Crystal; Space group; System; Method; Result
ScZr5N6; C2/m; Hf substituting for Zr (site 3 of 3), 1 in 15; r2SCAN+D3(BJ); energy of substitution 0.0 eV
Pd₂Ni; -; (001) film, approx. thickness: 12 Å, orientation: {110} (parent cubic basis); DFT-PBEsol; work function Φ 4.7 eV
LaZnAsN; P6₃mc; -; DFT-PBEsol; B0 74 GPa
CsNaHgTe₂(100) slab; I4̄m2; 4.8 Å thick film; HISS+SOC; conduction band minimum below the vacuum level 2.6 eV